Calculated properties

A defect pair of a boron-for-silicon substitution and a nitrogen-for-oxygen substitution in hafnon (HfSiO4) (charge +3, spin 1/2, about C1 symmetry, nucleus: O with 1 Si at 1.63 Å and 2 Hf at 2.10 to 2.39 Å, 2.81 Å from the atom with the most spin) was studied in HSE06, where its isotropic ¹⁷O hyperfine coupling a equals -5.64 MHz, its axial ¹⁷O hyperfine coupling b (A∥ = a + 2b) equals -2.40 MHz, its quadrupole coupling eQVzz/h of ¹⁷O equals -3.02 MHz, its field-gradient asymmetry η equals 0.86, its net spin on the atom (in its Voronoi cell) equals 0.014 electrons and its net s spin on the atom (in its PAW sphere) equals 0.001 electrons.
A Si dangling bond (backed by two Si and one Ge, a model of the Pb1 centre) near the interface of SiO2 on Si0.5Ge0.5(001) strained to Si (1.0 Å into the Si0.5Ge0.5 from interface 1, total charge 0, reaction: Si• + H2O → Si-OH + H) was studied in HISS (remark: one path at one site in one model; the bonds that change differ from those named; the released atom ends up bonded, not free; an end point may not be fully relaxed; the products have a lower arrangement; the end differs between HSE06 and r2SCAN; not checked against measurements), where its energy of the final state relative to the neutral dangling bond alone and H2O in the gas equals 0.36 eV.
One impact of a neutral 50 eV Ar atom on α-quartz SiO2(0001) with 9.7 geminal silanols per nm² after 9.7 OH per nm² were exchanged for Cl (0° off-normal, 0 K slab, initial line of flight 1.93 Å from Cl (0.7 Å above z = 0) and 0.54 Å from O (1.4 Å below), depth z positive into the slab from the outermost host atom) was studied in r2SCAN molecular dynamics (remark: the slab is thin for this impact; one trajectory, not a mean), where its depth of the projectile (at 26.5 fs) equals -0.02 Å, its depth of the projectile (at 30.4 fs) equals 0.41 Å, its depth of the projectile (at 78.4 fs) equals 2.15 Å, its depth of the projectile (at 226.3 fs) equals 3.75 Å, its depth of the projectile (at 423.1 fs) equals 1.76 Å and its depth of the projectile (at 588.7 fs) equals 0.86 Å.
Within DD-PBE0 on HSE06 geometries, a defect pair of a gallium-on-arsenic antisite and a gallium-on-arsenic antisite in zinc-blende GaAs (charge +1, spin 1/2, about Cs symmetry, nucleus: Ga with 2 As at 2.42 Å and 2 Ga at 2.43 to 2.63 Å, 2.63 Å from the atom with the most spin) (remark: the ground state is unsure; the isotropic part lacks core polarization) is found to have an isotropic ⁶⁹Ga hyperfine coupling a of -35.8 MHz and an axial ⁶⁹Ga hyperfine coupling b (A∥ = a + 2b) of -1.55 MHz.
individual Hf atom on a free-standing 1H-MoSe2 monolayer in which O occupies one Se site of the upper Se plane was studied in RPBE on r2SCAN+rVV10 geometries (remark: not checked against measurements; from below, a trap on the path costs more to leave; the highest hop lies on one face, not in the crossing; leaving the opening costs more), where its barrier to pass through the sheet from where it lands (from above) equals 1.58 eV.
Within HSE06 on r2SCAN geometries, an O atom (neighbours Zn at 1.91 Å (which has 4 O), In at 2.12 Å (5 O), In at 2.13 Å (6 O), In at 2.52 Å (4 O); 3.52 Å from the defect) at an O vacancy holding one H (charge -1; as H on metal; the missing O was bonded to 3 In; nearest metals In at 2.1 Å, In at 2.2 Å, In at 2.3 Å, Zn at 3.1 Å and Zn at 3.2 Å) in a-In-Zn-O (cation ratio In:Zn = 1:1) (remark: such values missed their lab check; a learned potential made the glass; it may ionize in a larger cell; metals trap two of the electrons, and in HSE06 such forms are almost never as stable as charge +1) is found to have a quadrupole coupling C_Q of ¹⁷O of -2.85 MHz and a field-gradient asymmetry η of 0.79.
Within RPBE, RuO2 (P42/mnm) (rutile-type structure, in shear on (110) along [001], other stresses relaxed) (remark: the same calculation in r2SCAN missed its lab check; in r2SCAN an instability sets in before the peak; the crystal gives way abruptly) is found to have an ideal shear strength (first peak of the true stress) of 23.7 GPa.
A free-standing 3.96 nm thick (0001) film of Co (P6_3/mmc, hexagonal) (20-layer slab at 300 K, current in the [1-100] direction) was studied in RPBE on rescaled PBEsol geometries (remark: not checked against measurements), where its ballistic conductance per width equals 54.0 G₀/nm, its ballistic conductance per cross-sectional area equals 1.03 ×10¹⁵ S/m², its ratio to the bulk's ballistic conductance per area equals 0.996, its ratio to the bulk's conductivity (at the same constant relaxation time) equals 1.00 and its share of the ballistic conductance in the majority spin channel equals 44 %.
A Zn atom (neighbours O at 1.90, 1.99 and 2.12 Å; H at 1.76 Å; nearest metal Ga at 2.86 Å; 1.76 Å from the defect) at an O vacancy holding one H (charge 0; as H on metal; the missing O was bonded to 1 Ga and 2 Zn; nearest metals Ga at 1.9 Å, Zn at 1.9 Å, Zn at 2.2 Å, Zn at 3.4 Å and Ga at 3.8 Å) in InGaZnO4 in the amorphous state was studied in LAK on r2SCAN geometries (remark: a learned potential made the glass; it may ionize in a larger cell; this form is never the stable one in HSE06), where its net s spin on the atom (in its PAW sphere) equals 0.008 electrons, its net p spin on the atom (in its PAW sphere) equals 0.009 electrons and its net d spin on the atom (in its PAW sphere) equals 0.006 electrons.
Within r2SCAN+rVV10 on rescaled rev-vdW-DF2 geometries, a substitutional Rh impurity at a lattice site 2.1 Å beneath the (111) surface of Cu (remark: the same calculation in rev-vdW-DF2 missed its lab check on pure metals) is found to have a substitution energy (Rh taken from solid Rh, Cu returned to solid Cu) of 0.08 eV and a segregation energy (from the like site 4.1 Å deep, negative if this site is favored) of 0.17 eV.
the aqueous cleavage of the Ge-Ge bond of GeH-Ge at a corner of a ten-atom cage cut from germanium and capped with H, as on a (111) face (a cluster model of germanium) by OH⁻ (3 further explicit waters, etchant at 1 mol/L, direct path with no adduct) was studied in LC-ωPBE-D3(BJ)/SMD//B3LYP-D4 (remark: this method missed its lab check; no saddle was found, so a constrained structure stands in for it), where its Gibbs energy of the first transition state relative to the separated reactants (Ge-O forms and Ge-Ge breaks, 25 °C) equals 114.1 kJ/mol.
Within RPBE, a near-interface Ge dangling-bond defect backed by one Ge and two O in GeO2 on Ge(001) (model 2) (1.1 Å into the amorphous GeO2 from interface 1, total charge 0, reaction: Ge-H + H′2 → Ge-H′ + HH′) (remark: one path at one site in one model; not checked against measurements) is found to have a forward barrier of 2.70 eV, a reverse barrier of 2.12 eV and a reaction energy (final less initial state) of 0.58 eV.
Within r2SCAN+rVV10//rev-vdW-DF2, CF3CO adsorbed on Ir(111) already carrying 3.9 N adatoms per square nanometre (lateral cell area: 1.03 nm²) (remark: the same calculation in rev-vdW-DF2 missed its lab check on clean surfaces) is found to have a formation energy (against H2O(g), CH4(g), HF(g) and H2(g)) of 4.08 eV and a change in adsorption energy from the clean surface (positive if weaker) of 0.36 eV.
Within harmonic transition-state theory on optB88-vdW//rev-vdW-DF2, the reaction Ru(Me-amd)2(CO)2* → Ru(Me-amd)(CO)2* + Me-amd* on Ru(10-15) precovered with 17.7 Si per nm² (1.69 nm² cell, Me-amd: N,N'-dimethylacetamidinate) (remark: the same calculation in rev-vdW-DF2 missed its lab check on clean surfaces' barriers; the surface itself rearranges; the layer is metastable; DFT didn't follow the whole path) is found to have a log10 of the forward rate constant in s⁻¹ (200 °C) of 8.3, a log10 of the forward rate constant in s⁻¹ (300 °C) of 8.9, a log10 of the forward rate constant in s⁻¹ (400 °C) of 9.4 and a log10 of the reaction probability per collision from the gas (300 °C) of 0.0.
Within r2SCAN+rVV10, the reaction Ge-Se + NH3 → Ge-NH2 + H-Se of one molecule with one Ge-Se bond in GeSe in the amorphous state (at one 2.4 Å bond picked as typical, with the attacked Ge bonded to 2 Se and 2 Ge, and the leaving Se to 2 Ge at an angle of 96° to the bond, in the product) (remark: a learned potential made the glass; other bonds change too; the attacked bond doesn't fully break) is found to have a Bader charge of the attacked Ge of 0.60 e, a Bader charge of the leaving Se of -0.18 e, a Bader charge of the molecule's N of -1.38 e and a Bader charge of the transferred H of 0.00 e.
Within optB86b-vdW on r2SCAN geometries, tin diffusion via vacancies in TiC (Fm-3m, cubic) (substituting for C, as a complex with a vacant C site) (remark: not checked against measurements; activation energies built on it missed their lab check) is found to have a migration barrier (in all three dimensions) of 2.88 eV and a top of the highest hop in which the guest moves (above the lowest guest-vacancy pair) of 1.58 eV.
Within PBE0-D3(BJ)/SMD//B3LYP-D4, the aqueous cleavage of the Ge-O bond of Ge(GeH3)3-OH (a cluster model of germanium) by HF2⁻ (with 3 extra explicit water molecules and 1 M etchant, via an associative route) (remark: this method missed its lab check; no saddle was found, so a constrained structure stands in for it; in ωB97M-V/SMD it lies below a neighboring minimum, so is no barrier from that side) is found to have a Gibbs energy of the first transition state relative to the separated reactants (Ge-F forms, 25 °C) of 44.9 kJ/mol.
monolayer boron phosphide on a polar monolayer of α-In2Se3-type Ga2S3 (2×2 on √3×√3 cells, rotated by 30°, the polar layer strained to fit, as the polar layer's dipole switches from away from boron phosphide to toward it) was studied in rev-vdW-DF2 with spin-orbit coupling (remark: not checked against measurements; rough, as the gap is nearly or fully closed), where its change in the mean electrostatic potential at boron phosphide's atoms relative to the polar layer's equals 1.079 V.
Within HISS, a tin-for-zirconium substitution in monoclinic ZrO2 (spin state with total moment 1 μB for defect charge +1 and 0 μB for defect charge 0) (remark: the host also self-traps holes; such values missed their lab check) is found to have a vertical photoionization energy (hole release from charge +1) of 2.20 eV.
Within HSE06 on r2SCAN geometries, a Zn atom (bonded to 5 O at 1.99 to 2.20 Å) in amorphous Ga-Zn oxide (Ga:Zn = 2:1) (defect-free, quenched sample 5) (remark: such values missed their lab check; a learned potential made the glass) is found to have a quadrupole coupling C_Q of ⁶⁷Zn of -11.6 MHz.
Within r2SCAN, a defect pair of an arsenic-for-silicon substitution and a chlorine-for-carbon substitution in 4H-SiC (P6_3mc, hexagonal) (on the hexagonal C and hexagonal Si sites, magnetic moment 0 μB in the +2 charge state and 1 μB in the +1 state, metastable configuration at charge +2) (remark: depends on the cell's size; such values missed their lab check) is found to have a relaxation energy (charge +2, from the geometry of charge +1) of 0.64 eV, a Huang Rhys factor (charge +2, from the geometry of charge +1) of 11, an effective phonon energy (charge +2, along the +2/+1 configuration coordinate) of 52 meV, a relaxation energy (charge +1, from the geometry of charge +2) of 0.32 eV, a Huang Rhys factor (charge +1, from the geometry of charge +2) of 6.1 and an effective phonon energy (charge +1, along the +2/+1 configuration coordinate) of 43 meV.
An O atom (bonded to 1 Ga and 3 Zn; 2.99 Å from the defect) at an O vacancy holding two H (charge +2; as one H on metal and a hydroxyl; the missing O was bonded to 2 In and 2 Zn; nearest metals Zn at 1.9 Å, In at 2.2 Å, In at 2.5 Å, Zn at 2.6 Å and Ga at 3.3 Å) in a-In–Ga–Zn–O with cation ratio In:Ga:Zn = 1:1:2 was studied in LAK on r2SCAN geometries (remark: such values missed their lab check; a learned potential made the glass), where its quadrupole coupling C_Q of ¹⁷O equals 3.92 MHz.
An ordered monolayer of the carboxylic acid C9H18O2 (R-COOH → RCOO* + H*, R = octyl, H* on a surface anion) on bare rutile SnO2(110) (4.66 molecules per nm², 2 per cell) was studied in optB88-vdW on rev-vdW-DF2 geometries (remark: this kind of calculation missed its lab check; sensitive to the slab's thickness; such changes were mostly too negative; not every molecule is bonded to the surface; protons moved, so the layer isn't quite the equation's product), where its change in work function on coating (the step in the vacuum level, with no band bending) equals -2.16 eV.
the reaction SiH2I2* → SiHI2* + H* on Si-terminated CoSi2(111) precovered with 1.3 iPr-amd per nm² (1.49 nm² cell, iPr-amd: N,N'-diisopropylacetamidinate) was studied in RPBE//rev-vdW-DF2 (remark: the barrier may be too low, as DFT didn't follow the whole path; the reactant is unbound in this method, so this means little), where its activation barrier from the adsorbed reactant equals 1.47 eV.